Calculated properties

PBE run on Cl2LuP2Ta (R-3m) finished: formation energy = -0.52 eV per atom
rev-vdW-DF2 run on PtPdAu2 (P2/m) (remark: doubtful: it includes the strain energy of another functional's geometry) finished: formation energy = -0.02 eV per atom
MACE-MPA-0 (machine-learned potential) run on CdS4Zn3 (R3m) finished: formation energy = -0.75 eV per atom
PBEsol run on BaHgO2 (R-3m) finished: formation energy = -1.68 eV per atom